Computed values

Formula; Space group; System; Functional; Remark; Result
amorphous SiO2 with 4.1 OH per nm²; -; "C atom (in C12H31MoN4; bonded to N and 3 C; one of 2 alike) of reacted Mo(NtBu)2(NMe2)2 (turned into C12H31MoN4 (with H from the slab, on O)), coverage 0.34 per nm²"; HSE06 ΔSCF on r2SCAN+rVV10 geometries; "its lab check passed, but had no case like this; one small patch, and a learned potential made the glass; the surface is metastable, as it has a lower form; other products may be lower"; C 1s BE (vs. E_vac of the adsorbate-free surface, one-point calibration to experiment) 291.10 eV
AsO⁺ formation from gas-phase As(O)H (e⁻ + As(O)H → AsO⁺ + H + 2e⁻); -; -; PBE0-D3(BJ)//ωB97X-D3(BJ); not checked against measurements; thermodynamic threshold energy at 0 K 10.90 eV
reaction NH3* + Br* → NH2* + HBr* on Si-terminated NbSi2(10-12); -; -; harmonic transition-state theory on r2SCAN+rVV10//rev-vdW-DF2; the same calculation in rev-vdW-DF2 missed its lab check on barriers; "log10 of the forward rate constant in site⁻¹ s⁻¹ at 200 °C and unit coverages -0.2; log10 of the forward rate constant in site⁻¹ s⁻¹ at 300 °C and unit coverages 2.1; log10 of the forward rate constant in site⁻¹ s⁻¹ at 400 °C and unit coverages 3.6; log10 of the backward rate constant in site⁻¹ s⁻¹ at 300 °C and unit coverages 9.1"
amorphous InZnO_x (In/Zn = 1/1); -; "In atom (neighbours O at 2.06, 2.15, 2.18, 2.23 and 2.26 Å; nearest metal Zn at 3.03 Å; 2.23 Å from the defect) at an O vacancy (charge +1; the missing O was bonded to 2 In and 1 Zn; nearest metals In at 2.0 Å, Zn at 2.1 Å, In at 2.2 Å, In at 3.1 Å and In at 3.3 Å)"; HSE06 on r2SCAN geometries; "not checked against measurements; a learned potential made the glass; it may ionize in a larger cell; this method's Ga and In couplings were 30 to 70% too small in two measured radicals; the isotropic part lacks core polarization; this form is never the stable one in HSE06"; "isotropic ¹¹⁵In HFCC 203 MHz; smallest-magnitude principal value of the ¹¹⁵In hyperfine tensor 191 MHz; ¹¹⁵In hyperfine coupling tensor principal component (intermediate in magnitude) 193 MHz; principal hyperfine parameter A_ii of ¹¹⁵In (largest in magnitude) 224 MHz"
Ti3B4; Immm; r2SCAN structure, axes a < b < c; HSE; -; ballistic conductance per unit area across the (111) plane 0.586 ×10¹⁵ S/m²
EtCOOH adsorbed on hydroxylated α-Al2O3(0001), with 15.3 bridging OH per nm²; -; coverage 0.73 per nm², intact; r2SCAN+rVV10; not checked against measurements; adsorption energy, negative when adsorption is favourable -1.04 eV
Rh; Fm-3m; S interstitial at the 1/2⟨110⟩ edge dislocation, Burgers vector 1/2⟨110⟩, line along ⟨112⟩, glide plane (111), one defect per 9.3 Å of line; GGA-PBEsol; -; "nearest-neighbor distance of S in the bulk 2.12 Å; Löwdin partial charge of S in bulk material 0.46 e"
bare Co(0001); -; O atom (bonded to 3 Co of the surface) of the adsorbed product of the step MoO2Cl2 → MoOCl2* + O*, coverage 1.19 per nm²; r2SCAN ΔSCF on r2SCAN+rVV10 geometries; "not checked against measurements; the product may have lower forms"; "O 1s binding energy plus the adsorbate-free surface's work function minus the 1s binding energy of O bonded to Mo in gaseous MoO2Cl2 -4.19 eV; initial-state part of BE(O 1s) + Φ(adsorbate-free surface) − BE(1s of Mo-bonded O in MoO2Cl2 gas) -0.94 eV; O 1s BE shift due to final-state effects, referenced to O bound to Mo in MoO2Cl2 vapor (WF of the adsorbate-free surface added to the BE) -3.25 eV"
gaseous MoOI2⁺; -; doublet, cation of: diiodooxomolybdenum; ωB97X-D3(BJ); -; vibrational zero-point energy 0.134 eV
the gas-phase dissociative electron attachment e⁻ + PMe2(iPr) → PMe2⁻ + iPr; -; -; PBE0-D3(BJ)//ωB97X-D3(BJ); not checked against measurements; thermodynamic threshold energy at 0 K 2.27 eV
beta-Si3N4; -; nitrogen on the silicon site, charge +2, spin 1/2, about Cs symmetry, nucleus: N with 3 N at 1.33 to 1.35 Å, part of the defect, 2.58 Å from the atom with the most spin; r2SCAN on HSE06 geometries; in a test radical the isotropic part was over 25% off the all-electron value; "¹⁴N Fermi contact hyperfine constant -0.19 MHz; dipolar hyperfine coupling T of ¹⁴N (A∥ = A_iso + 2T) 0.20 MHz"
CH2CHCHCH adspecies on the Si termination of tetragonal MoSi2(112); -; -; rev-vdW-DF2; this method missed its lab check; ΔE_f [CH4(g)/H2(g) reference] 3.28 eV